Computed values

Within vdW-DF3-opt2, Li2(NH3)Te (C2/m) is found to have a density of 2.61 g/cm³ and an energy above competing phases of 13 meV/atom.

trirutile-type Al2TeO6 was studied in r²SCAN+rVV10, where its density equals 5.36 g/cm³, its energy above competing phases equals -130 meV/atom and its cohesive energy equals 5.46 eV/atom.

Within r²SCAN+rVV10, beta-Ag2Te (P21/c) is found to have a density of 8.18 g/cm³, an energy above competing phases of 44 meV/atom and a cohesive energy of 2.97 eV/atom. In the lab, it shows a density of 8.4 g/cm³ (hessite, calculated from X-ray cell) and a cohesive energy of 2.82 eV per atom (heats of formation).

Within r2SCAN, PdAuIn2 (Fm-3m) is found to have a density of 11.86 g/cm³, an energy above competing phases of 107 meV/atom, a cohesive energy of 3.40 eV/atom and a states at Fermi level of 0.23 per eV per atom.